Relaxed structures from a DFT study of AlHCp adsorbed on Al/Ru-terminated RuAl(110)

They can include metastable forms and reference structures, such as a clean host or a free molecule. Learned potentials proposed many of the starting structures, and made any amorphous part.

A slab (Al33C5H6Ru32), relaxed in rev-vdW-DF2 with the first 32 atoms held:
76
Lattice="10.3674 0 0 -3.4558 9.7744 0 0 0 25" pbc="T T F"
Ru 0.864 1.222 6
Al 3.456 1.222 6
Ru 6.048 1.222 6
Al 8.639 1.222 6
Al 0 3.665 6
Ru 2.592 3.665 6
Al 5.184 3.665 6
Ru 7.776 3.665 6
Ru -0.864 6.109 6
Al 1.728 6.109 6
Ru 4.32 6.109 6
Al 6.912 6.109 6
Al -1.728 8.553 6
Ru 0.864 8.553 6
Al 3.456 8.553 6
Ru 6.048 8.553 6
Al 0 0 8.116
Ru 2.592 0 8.116
Al 5.184 0 8.116
Ru 7.776 0 8.116
Ru -0.864 2.444 8.116
Al 1.728 2.444 8.116
Ru 4.32 2.444 8.116
Al 6.912 2.444 8.116
Al -1.728 4.887 8.116
Ru 0.864 4.887 8.116
Al 3.456 4.887 8.116
Ru 6.048 4.887 8.116
Ru -2.592 7.331 8.116
Al 0 7.331 8.116
Ru 2.592 7.331 8.116
Al 5.184 7.331 8.116
Ru 0.879 1.222 10.223
Al 3.481 1.231 10.226
Ru 6.052 1.221 10.211
Al 8.65 1.225 10.212
Ru 2.582 3.65 10.195
Al -0.009 3.659 10.171
Ru 7.777 3.674 10.213
Ru -0.877 6.12 10.215
Al 1.717 6.112 10.246
Ru 4.322 6.123 10.193
Al 6.899 6.091 10.226
Ru 0.854 8.546 10.231
Al -1.736 8.557 10.193
Al 3.452 8.563 10.21
Ru 6.048 8.553 10.225
Al 5.198 3.656 10.29
Al 3.502 4.846 12.153
Al 5.184 0.019 12.341
Ru 7.807 0.002 12.293
Al 6.96 2.437 12.282
Ru -0.799 2.494 12.289
Ru 0.811 4.817 12.335
Al 8.595 4.921 12.347
Al 0.007 7.298 12.349
Ru -2.598 7.363 12.284
Ru -0.868 9.748 12.281
Al 0.002 0.029 12.359
Al 1.804 2.441 12.391
Al 5.167 7.283 12.373
Ru 2.615 7.392 12.404
Ru 4.345 2.437 12.48
Ru 6.035 4.884 12.492
H 3.142 7.405 14.009
Al 2.158 5.728 14.159
C 5.154 2.763 14.536
C 5.993 3.987 14.535
C 3.784 3.154 14.631
C 5.131 5.126 14.622
H 5.537 1.819 14.929
H 7.007 3.974 14.941
C 3.716 4.643 14.958
H 3.033 2.485 15.054
H 5.479 6.067 15.051
H 3.61 4.723 16.063

A slab (Al33C5H6Ru32), relaxed in rev-vdW-DF2 with the first 32 atoms held:
76
Lattice="10.3674 0 0 -3.4558 9.7744 0 0 0 25" pbc="T T F"
Ru 0.864 1.222 6
Al 3.456 1.222 6
Ru 6.048 1.222 6
Al 8.639 1.222 6
Al 0 3.665 6
Ru 2.592 3.665 6
Al 5.184 3.665 6
Ru 7.776 3.665 6
Ru -0.864 6.109 6
Al 1.728 6.109 6
Ru 4.32 6.109 6
Al 6.912 6.109 6
Al -1.728 8.553 6
Ru 0.864 8.553 6
Al 3.456 8.553 6
Ru 6.048 8.553 6
Al 0 0 8.116
Ru 2.592 0 8.116
Al 5.184 0 8.116
Ru 7.776 0 8.116
Ru -0.864 2.444 8.116
Al 1.728 2.444 8.116
Ru 4.32 2.444 8.116
Al 6.912 2.444 8.116
Al -1.728 4.887 8.116
Ru 0.864 4.887 8.116
Al 3.456 4.887 8.116
Ru 6.048 4.887 8.116
Ru -2.592 7.331 8.116
Al 0 7.331 8.116
Ru 2.592 7.331 8.116
Al 5.184 7.331 8.116
Ru 0.856 1.226 10.209
Al 3.454 1.222 10.243
Ru 6.046 1.22 10.211
Al 8.638 1.22 10.217
Al -0.002 3.671 10.21
Ru 2.591 3.665 10.213
Al 5.19 3.673 10.218
Ru 7.78 3.666 10.204
Ru -0.868 6.112 10.204
Al 1.724 6.108 10.217
Ru 4.319 6.113 10.208
Al 6.904 6.101 10.212
Ru 0.868 8.548 10.207
Al -1.728 8.555 10.195
Al 3.46 8.552 10.211
Ru 6.049 8.55 10.208
Al 5.181 0.005 12.311
Al 1.734 2.443 12.311
Al 6.943 2.423 12.325
Ru -0.857 2.456 12.299
Ru 0.841 4.884 12.302
Al 3.416 4.912 12.324
Al 8.62 4.896 12.338
Ru -2.587 7.339 12.279
Al 0.009 7.324 12.345
Ru 2.6 7.342 12.301
Al 5.196 7.318 12.347
Ru -0.882 9.746 12.346
Ru 4.324 9.757 12.301
Al 10.36 0.007 12.352
Ru 4.352 2.482 12.411
Ru 6.041 4.876 12.354
H 4.951 3.808 13.416
Al 3.464 1.239 14.328
H -1.926 9.468 15.959
C 2.378 0.357 16.105
H 1.429 2.388 16.149
H 0.663 8.719 16.083
C 2.326 1.777 16.206
C 0.291 9.736 16.171
C 4.538 1.135 16.308
H 5.624 1.174 16.346
C 3.66 2.258 16.33
H 3.96 3.301 16.385

A slab (Al33C5H6Ru32), relaxed in rev-vdW-DF2 with the first 32 atoms held:
76
Lattice="10.3674 0 0 -3.4558 9.7744 0 0 0 25" pbc="T T F"
Ru 0.864 1.222 6
Al 3.456 1.222 6
Ru 6.048 1.222 6
Al 8.639 1.222 6
Al 0 3.665 6
Ru 2.592 3.665 6
Al 5.184 3.665 6
Ru 7.776 3.665 6
Ru -0.864 6.109 6
Al 1.728 6.109 6
Ru 4.32 6.109 6
Al 6.912 6.109 6
Al -1.728 8.553 6
Ru 0.864 8.553 6
Al 3.456 8.553 6
Ru 6.048 8.553 6
Al 0 0 8.116
Ru 2.592 0 8.116
Al 5.184 0 8.116
Ru 7.776 0 8.116
Ru -0.864 2.444 8.116
Al 1.728 2.444 8.116
Ru 4.32 2.444 8.116
Al 6.912 2.444 8.116
Al -1.728 4.887 8.116
Ru 0.864 4.887 8.116
Al 3.456 4.887 8.116
Ru 6.048 4.887 8.116
Ru -2.592 7.331 8.116
Al 0 7.331 8.116
Ru 2.592 7.331 8.116
Al 5.184 7.331 8.116
Ru 0.878 1.218 10.207
Ru 6.038 1.229 10.225
Al 8.635 1.23 10.213
Al -0.002 3.664 10.194
Ru 2.601 3.656 10.217
Al 5.181 3.659 10.215
Ru 7.767 3.677 10.207
Ru -0.864 6.106 10.201
Al 1.74 6.106 10.214
Ru 4.335 6.104 10.217
Al 6.928 6.128 10.237
Al -1.735 8.546 10.242
Al 3.451 8.548 10.2
Ru 6.043 8.548 10.197
Ru 0.845 8.557 10.208
Al 3.452 1.208 10.269
Al 10.288 0.053 12.256
Al 1.751 2.417 12.307
Ru -0.863 2.502 12.291
Ru 0.84 4.849 12.285
Ru 6.038 4.894 12.279
Al 8.603 4.941 12.342
Al 0.08 7.283 12.279
Ru 2.651 7.334 12.299
Al 1.704 9.754 12.277
Ru 4.297 9.754 12.288
Al 6.935 2.44 12.35
Al 3.426 4.892 12.357
Al 5.253 7.335 12.362
Ru -2.542 7.391 12.411
Ru 4.362 2.501 12.465
Ru -0.936 9.685 12.538
H 4.536 2.933 14.094
Al 3.688 1.198 14.296
H -2.544 7.697 14.266
C -1.541 8.309 14.326
H 0.834 0.426 14.836
C -1.657 9.696 14.753
H -0.16 6.682 15.096
C -0.48 7.722 15.166
C 2.854 0.187 15.811
C 0.042 8.659 16.009
H 2.57 0.787 16.683
H 0.871 8.492 16.696

A slab (Al33C5H6Ru32), relaxed in rev-vdW-DF2 with the first 32 atoms held:
76
Lattice="10.3674 0 0 -3.4558 9.7744 0 0 0 25" pbc="T T F"
Ru 0.864 1.222 6
Al 3.456 1.222 6
Ru 6.048 1.222 6
Al 8.639 1.222 6
Al 0 3.665 6
Ru 2.592 3.665 6
Al 5.184 3.665 6
Ru 7.776 3.665 6
Ru -0.864 6.109 6
Al 1.728 6.109 6
Ru 4.32 6.109 6
Al 6.912 6.109 6
Al -1.728 8.553 6
Ru 0.864 8.553 6
Al 3.456 8.553 6
Ru 6.048 8.553 6
Al 0 0 8.116
Ru 2.592 0 8.116
Al 5.184 0 8.116
Ru 7.776 0 8.116
Ru -0.864 2.444 8.116
Al 1.728 2.444 8.116
Ru 4.32 2.444 8.116
Al 6.912 2.444 8.116
Al -1.728 4.887 8.116
Ru 0.864 4.887 8.116
Al 3.456 4.887 8.116
Ru 6.048 4.887 8.116
Ru -2.592 7.331 8.116
Al 0 7.331 8.116
Ru 2.592 7.331 8.116
Al 5.184 7.331 8.116
Ru 0.859 1.225 10.204
Al 3.452 1.222 10.217
Ru 6.046 1.227 10.208
Al 8.631 1.215 10.212
Al -0.001 3.669 10.195
Ru 2.595 3.661 10.207
Al 5.187 3.665 10.211
Ru 7.776 3.664 10.208
Ru -0.872 6.113 10.209
Al 1.725 6.109 10.243
Ru 4.318 6.108 10.211
Al 6.909 6.107 10.217
Al -1.731 8.559 10.21
Ru 0.863 8.553 10.213
Al 3.462 8.561 10.218
Ru 6.051 8.553 10.204
Al 5.143 0.026 12.324
Al 10.347 0.01 12.338
Al 1.736 2.437 12.346
Al 6.923 2.431 12.347
Ru -0.86 2.452 12.279
Ru 4.327 2.456 12.301
Ru 0.846 4.859 12.347
Al 3.452 4.894 12.312
Ru 6.051 4.87 12.301
Ru -2.586 7.344 12.298
Al 0.006 7.332 12.31
Al 5.215 7.311 12.325
Ru -0.888 9.771 12.302
Al 8.631 4.895 12.353
Ru 2.624 7.371 12.41
Ru 4.312 9.764 12.354
H 3.225 8.693 13.418
Al 1.734 6.134 14.327
H 0.053 4.301 15.94
H 2.731 4.021 16.142
C 0.768 5.106 16.095
H -0.525 6.938 16.074
C 2.182 4.958 16.201
C 0.465 6.496 16.166
C 2.751 6.255 16.332
C 1.688 7.206 16.312
H 3.812 6.485 16.395
H 1.8 8.287 16.353

A slab (Al33C5H6Ru32), relaxed in rev-vdW-DF2 with the first 32 atoms held:
76
Lattice="10.3674 0 0 -3.4558 9.7744 0 0 0 25" pbc="T T F"
Ru 0.864 1.222 6
Al 3.456 1.222 6
Ru 6.048 1.222 6
Al 8.639 1.222 6
Al 0 3.665 6
Ru 2.592 3.665 6
Al 5.184 3.665 6
Ru 7.776 3.665 6
Ru -0.864 6.109 6
Al 1.728 6.109 6
Ru 4.32 6.109 6
Al 6.912 6.109 6
Al -1.728 8.553 6
Ru 0.864 8.553 6
Al 3.456 8.553 6
Ru 6.048 8.553 6
Al 0 0 8.116
Ru 2.592 0 8.116
Al 5.184 0 8.116
Ru 7.776 0 8.116
Ru -0.864 2.444 8.116
Al 1.728 2.444 8.116
Ru 4.32 2.444 8.116
Al 6.912 2.444 8.116
Al -1.728 4.887 8.116
Ru 0.864 4.887 8.116
Al 3.456 4.887 8.116
Ru 6.048 4.887 8.116
Ru -2.592 7.331 8.116
Al 0 7.331 8.116
Ru 2.592 7.331 8.116
Al 5.184 7.331 8.116
Ru 0.863 1.22 10.21
Al 3.461 1.23 10.219
Ru 6.052 1.222 10.209
Al 8.637 1.225 10.211
Al -0.001 3.663 10.217
Ru 2.591 3.669 10.204
Al 5.179 3.655 10.212
Ru 7.773 3.665 10.208
Ru -0.858 6.103 10.21
Al 1.734 6.108 10.21
Ru 4.324 6.106 10.204
Al 6.914 6.109 10.195
Al 3.456 8.549 10.217
Al -1.726 8.551 10.243
Ru 0.864 8.551 10.213
Ru 6.042 8.555 10.207
Al 0.005 0 12.31
Ru 7.783 0.011 12.301
Ru 9.485 2.442 12.301
Al 1.699 2.466 12.325
Al 6.895 2.451 12.347
Ru 0.873 4.897 12.299
Al 3.47 4.872 12.338
Ru 6.052 4.895 12.28
Al -0.003 7.336 12.313
Ru 2.596 7.308 12.302
Al 5.174 7.337 12.344
Ru 7.754 7.305 12.345
Al 1.764 9.745 12.324
Ru 2.616 0.042 12.411
Ru 4.311 2.433 12.354
Al -1.72 4.883 12.352
H 3.677 1.043 13.413
Al -1.72 8.563 14.328
H -1.674 6.123 16.013
H 6.419 7.573 16.017
C -1.741 7.201 16.135
C 7.425 7.968 16.137
H 0.408 7.83 16.249
H 0.177 0.406 16.255
C -0.645 8.101 16.257
C -2.589 9.341 16.261
C -1.169 9.424 16.336
H 2.87 0.564 16.394
